With PBEsol, we obtain for neutral zinc on the silver site (site 2 of 3) in Ag$_{4}$InSr$_{2}$Zn$_{3}$ [P$\bar{4}$m2, No. 115] (supercell size: 30 atoms) (remark: doubtful: it relaxed to a cell whose proportions differ from the given one's by over 8%) a density of states N(E) averaged over approximately E$_{F}$ ± 0.4 eV of 0.473 states/eV per atom. Calculations on neutral interstitial strontium in Al$_{2}$Ga$_{3}$Sr$_{3}$ [P2$_{1}$/m, No. 11] (supercell size: 32 atoms) with r2SCAN+SOC yield a density of states N(E) averaged over approximately E$_{F}$ ± 0.4 eV of 0.311 states/eV per atom. With PBEsol, we obtain for AsSc$_{2}$Sn [R$\bar{3}$m, No. 166] a density of states N(E) averaged over approximately E$_{F}$ ± 0.4 eV of 0.370 states/eV per atom. Calculations on a fluorine-on-oxygen substitution in Cu$_{7}$O$_{12}$Sr [Im$\bar{3}$, No. 204] (1 of 24 replaced) with HISS (remark: doubtful: the cell isn't fully relaxed) yield a density of states N(E) averaged over approximately E$_{F}$ ± 0.4 eV of 0.083 states/eV per atom. Calculations on neutral palladium on the hafnium site in Hf$_{2}$MgPd$_{9}$ [P4/mmm, No. 123] (supercell size: 24 atoms) with HISS yield a density of states N(E) averaged over approximately E$_{F}$ ± 0.4 eV of 0.362 states/eV per atom. With PBEsol, we obtain for an iron-on-manganese substitution in AlB$_{2}$Mn$_{2}$ [P4/mbm, No. 127] (1 of 12 replaced) a density of states N(E) averaged over approximately E$_{F}$ ± 0.4 eV of 0.534 states/eV per atom, a spin polarisation of the electronic states near the Fermi level of 30.94 %, a cell spin magnetic moment of 6.416 Bohr magnetons and a maximum spin magnetic moment on a single atom of 1.234 Bohr magnetons. Calculations on Co2AgAl3 [P4/mmm] with HSE06 yield a density of states N(E) averaged over approximately E$_{F}$ ± 0.4 eV of 0.249 states/eV per atom, a shear modulus (VRH average) of 80.21 GPa, an aggregate Young's modulus Y (VRH) of 202.0 GPa, an elastic tensor component C$_{11}$ of 324.9 GPa, an elastic tensor component C$_{12}$ of 59.79 GPa and an elastic tensor component C$_{13}$ of 92.99 GPa. Calculations on Sc4IrZn3 [P4/mmm] with r2SCAN+rVV10+SOC yield a density of states N(E) averaged over approximately E$_{F}$ ± 0.4 eV of 0.560 states/eV per atom. Calculations on a platinum-on-silicon substitution in γ-Nb$_{5}$Si$_{3}$ (with 8.33% platinum) with PBEsol yield a density of states N(E) averaged over approximately E$_{F}$ ± 0.4 eV of 0.694 states/eV per atom. With HSE06, we obtain for TiV5Sn2 [P-4m2] a density of states N(E) averaged over approximately E$_{F}$ ± 0.4 eV of 0.913 states/eV per atom. With PBEsol, we obtain for HfN$_{2}$W [P$\bar{6}$, No. 174] a density of states N(E) averaged over approximately E$_{F}$ ± 0.4 eV of 0.162 states/eV per atom. Calculations on Al$_{3}$La$_{2}$Pt [R$\bar{3}$m, No. 166] with LDA yield a density of states N(E) averaged over approximately E$_{F}$ ± 0.4 eV of 0.611 states/eV per atom. Calculations on Ag$_{5}$Au$_{3}$CuSn$_{2}$ [Cm, No. 8] with r2SCAN yield a density of states N(E) averaged over approximately E$_{F}$ ± 0.4 eV of 0.314 states/eV per atom. With rev-vdW-DF2, we obtain for C$_{3}$NTa$_{6}$ [R3, No. 146] a density of states N(E) averaged over approximately E$_{F}$ ± 0.4 eV of 0.392 states/eV per atom. With PBEsol, we obtain for a copper-on-cobalt substitution in Al$_{5}$CoTa [P4/mmm, No. 123] (1 of 4 replaced) a density of states N(E) averaged over approximately E$_{F}$ ± 0.4 eV of 0.486 states/eV per atom. Calculations on an indium-on-niobium substitution in β-CNb$_{2}$ (1 of 18 replaced) with PBEsol yield a density of states N(E) averaged over approximately E$_{F}$ ± 0.4 eV of 0.489 states/eV per atom.